DFT results

Si40C44H60 model of a-SiC:H at 42 at% H, one Xe atom, at one cell's bottleneck, in a ring of 14 Si and 11 C atoms, centred 1.14 Å from the nearest atom of the undisturbed glass, closest contact Xe to H 2.35 Å, at the transition state
functional: r2SCAN+rVV10
remark: the glass is a bond-switching model
Bader charge of Xe: 0.06 e
largest displacement of an atom of the glass: 1.48 Å
strain energy of the glass: 2.59 eV

a-BN (sp²), one Xe atom, at one cell's bottleneck, in a ring of 7 B and 7 N atoms, centred 0.94 Å from the nearest atom of the undisturbed glass, closest contact Xe to N 2.58 Å, at the transition state
functional: r2SCAN+rVV10
remark: the glass is a bond-switching model; bonds of the glass change
Bader charge of Xe: 0.08 e
largest displacement of an atom of the glass: 1.81 Å
strain energy of the glass: 4.06 eV
strain energy that stays once the gas is removed: 2.06 eV

dried amorphous SiO2, with strained, exposed Si and 1.4 free OH per nm², Xe atom (in FXe; bonded to F, and to O of the surface) of reacted XeF2 (split into FXe (on O) and F (on Si)), coverage 0.69 per nm²
functional: r2SCAN on r2SCAN+rVV10 geometries
remark: one small patch, and a learned potential made the glass; the surface is metastable, as it has a lower form; other products may be lower
Bader charge of Xe (ground state): 1.14 e

hydroxylated monoclinic HfO2(-111), with 2.3 terminal OH and 2.3 bridging OH per nm², Xe atom (bonded to Hf of the surface) of reacted XeF2 (split into Xe (on Hf) and 2 × F (on Hf)), coverage 0.76 per nm²
functional: r2SCAN on r2SCAN+rVV10 geometries
remark: other products may be lower
Bader charge of Xe (ground state): 0.03 e
Bader charge of Xe (with the core hole, counting its charge): 0.95 e
adsorbate's gain of Bader electrons with the core hole (which overstates the charge transfer): 0.09

amorphous hydrogenated silicon carbonitride (a-SiCN:H) containing 21 at.% hydrogen (Si46N32C26H28 model), one Xe atom, at one cell's bottleneck, in a ring of 10 Si, 5 C and 5 N atoms, centred 1.66 Å from the nearest atom of the undisturbed glass, closest contact Xe to H 2.37 Å, at the transition state
functional: r2SCAN+rVV10
remark: the glass is a bond-switching model; counted from a lower form of the glass
Bader charge of Xe: 0.04 e
largest displacement of an atom of the glass: 1.73 Å
strain energy of the glass: 1.35 eV

hydrogenated amorphous carbon (a-C:H) with 36% H (modelled as C96H54), one Xe atom, at one cell's bottleneck, centred 1.63 Å from the nearest atom of the undisturbed glass, closest contact Xe to H 2.22 Å, at the transition state
functional: r2SCAN+rVV10
remark: the glass is a bond-switching model
Bader charge of Xe: 0.06 e
largest displacement of an atom of the glass: 0.64 Å
strain energy of the glass: 1.32 eV

Si4O5N2 in the amorphous state, one Xe atom, at one cell's lowest site, centred 3.16 Å from the nearest atom of the undisturbed glass, closest contact Xe to O 3.22 Å, at rest
functional: r2SCAN+rVV10
remark: a learned potential made the glass
Bader charge of Xe: 0.04 e
largest displacement of an atom of the glass: 0.09 Å
strain energy of the glass: 0.04 eV

porous OSG (SiCOH) with CH3/Si = 2/3 (Si27C18O45H54 cell), one Xe atom, at one cell's bottleneck, centred 2.45 Å from the nearest atom of the undisturbed glass, closest contact Xe to H 2.88 Å, at the transition state
functional: r2SCAN+rVV10
remark: the glass is a bond-switching model; the top is approximate, as no saddle converged
Bader charge of Xe: 0.02 e
largest displacement of an atom of the glass: 0.64 Å
strain energy of the glass: 0.05 eV

SiN:H (amorphous, H content 20 at.%, model Si44N62H26), one Xe atom, at one cell's lowest site, centred 3.12 Å from the nearest atom of the undisturbed glass, closest contact Xe to H 3.12 Å, at rest
functional: r2SCAN+rVV10
remark: the glass is a bond-switching model
Bader charge of Xe: 0.01 e
largest displacement of an atom of the glass: 0.71 Å
strain energy of the glass: -0.01 eV

carbon-doped oxide (SiCOH) with one CH3 per Si (amorphous Si22C22O33H66 model), one Xe atom, at one cell's lowest site, centred 2.68 Å from the nearest atom of the undisturbed glass, closest contact Xe to H 3.07 Å, at rest
functional: r2SCAN+rVV10
remark: the glass is a bond-switching model
Bader charge of Xe: 0.03 e
largest displacement of an atom of the glass: 0.65 Å
strain energy of the glass: 0.04 eV

organosilicate glass (SiCOH) with one methyl group to three Si (modelled as Si30C10O55H30), one Xe atom, at one cell's lowest site, centred 2.55 Å from the nearest atom of the undisturbed glass, closest contact Xe to H 3.04 Å, at rest
functional: r2SCAN+rVV10
remark: the glass is a bond-switching model
Bader charge of Xe: 0.03 e
largest displacement of an atom of the glass: 1.84 Å
strain energy of the glass: 0.03 eV

non-crystalline SiO2 with 1 mol of OH per 6 mol of Si (simulation cell Si36O75H6), one Xe atom, at one cell's lowest site, centred 3.49 Å from the nearest atom of the undisturbed glass, closest contact Xe to O 3.56 Å, at rest
functional: r2SCAN+rVV10
remark: the glass is a bond-switching model
Bader charge of Xe: 0.03 e
largest displacement of an atom of the glass: 0.07 Å
strain energy of the glass: 0.00 eV